DFT results

## orthorhombic RaLiI3 in Cmcm, temperature: 300
self-consistent phonons (a learned potential corrected by PBEsol, on DFT's structure as the potential relaxed it when warm) results
lowest static phonon frequency in the superlattice at room temperature (SCPH, PBEsol-corrected potential): 15 cm^-1
static frequency of the softest cell-doubling phonon at room temperature (SCPH, PBEsol-corrected potential): 15 cm^-1
static frequency ω of the lowest-lying q = 0 optical phonon at room temperature by SCPH on a PBEsol-corrected potential: 24 cm^-1
static-limit frequency of the lowest optical phonon at Γ, if it is IR-active, at room temperature from SCPH with a PBEsol-corrected interatomic potential: 24 cm^-1
anharmonicity measure σ^A at room temperature (SCPH, structure relaxed with a PBEsol-corrected MLIP): 0.44
atomic volume at room temperature from SCPH with a PBEsol-corrected machine-learning potential: 37.34 Å³/atom